DFT results

PdCu3Au2 intermetallic (space group P4/nmm) | r2SCAN | enthalpy of formation: -0.11 eV atom⁻¹
Ba2CuHgO4 (space group P4/mmm) | r2SCAN | enthalpy of formation: -1.83 eV atom⁻¹
KNH2 (space group P2_1/m) | r2SCAN | enthalpy of formation: -0.42 eV atom⁻¹ [measured: formation enthalpy = -128.9 kJ/mol (single crystal, 298 K)]
K3Al3S4I4 (space group C2) | PBE | enthalpy of formation: -1.16 eV atom⁻¹
potassium titanium bromide KTiBr3 (space group P6_3/mmc) | r2SCAN+rVV10 | enthalpy of formation: -1.61 eV atom⁻¹
cubic SrGeO3 | r2SCAN+rVV10 | enthalpy of formation: -2.53 eV atom⁻¹
BaPdIn2 intermetallic (space group Cmcm) | r2SCAN | enthalpy of formation: -0.69 eV atom⁻¹
lithium magnesium chloride LiMgCl3 (space group R-3) | r2SCAN0 | enthalpy of formation: -2.16 eV atom⁻¹
neptunium nickel boride Np3Ni20B6 (space group Fm-3m) | r2SCAN | enthalpy of formation: -0.29 eV atom⁻¹
tungsten selenide WSe2 (space group R3m) | PBE | enthalpy of formation: -0.56 eV atom⁻¹ [measured: WSe2 (P63/mmc): formation enthalpy = -190.2 kJ/mol (298.15 K, third-law evaluation of vapour pressures at 1173-1423 K, uncertainty 10 kJ/mol, Knudsen effusion)]
magnesium cobalt fluoride MgCo4F10 (space group C2) | r2SCAN+U | enthalpy of formation: -2.63 eV atom⁻¹
CaBe(CO3)2 (space group P-4) | HSE06 | enthalpy of formation: -2.11 eV atom⁻¹
BeCrO3H (space group P-3m1) | r2SCAN+rVV10 | enthalpy of formation: -2.28 eV atom⁻¹
Hf5TaFeIn intermetallic (space group P4mm) | r2SCAN | enthalpy of formation: -0.07 eV atom⁻¹
calcium uranium nitride CaU2N4 (space group R-3m) | r2SCAN | enthalpy of formation: -1.44 eV atom⁻¹
NiMn(PO4)2 (space group C2/m) | r2SCAN | enthalpy of formation: -2.07 eV atom⁻¹